Simulation summary

amorphous In-Ga-Zn-O (In:Ga:Zn = 1:3:6), In atom (neighbours O at 2.15, 2.18, 2.18, 2.18, 2.27 and 2.42 Å; nearest metal Zn at 3.14 Å; 2.69 Å from the defect) at interstitial H (charge +1; as a hydroxyl; nearest metals Zn at 2.5 Å, Zn at 2.7 Å, In at 2.7 Å, Zn at 2.7 Å and Ga at 2.8 Å) by r²SCAN (remark: such values missed their lab check, which had only other elements; a learned potential made the glass; includes a lasting rearrangement of the glass) -> ¹¹⁵In nuclear quadrupole coupling constant (C_Q) 213 MHz, quadrupole asymmetry parameter η 0.65